Computed values

When the reaction Ga-O + H2S → Ga-SH + H-O of one molecule with one Ga-O bond in amorphous Ga2O3 (at one 2.01 Å bond picked as typical, with the attacked Ga bonded to 6 O, and the leaving O to 3 Ga at angles of 107° and 131° to the bond) is calculated with rev-vdW-DF2 on r2SCAN+rVV10 geometries (remark: barely checked against measurements; a learned potential made the glass; other bonds change too; probably about 0.2 eV too low, to judge by coupled cluster on molecules; the search is unsure in glasses with a metal), the transition-state energy relative to the gas-phase molecule and pristine glass is 2.79 eV and the transition-state energy above the molecule's lowest state beside the bond is 0.28 eV.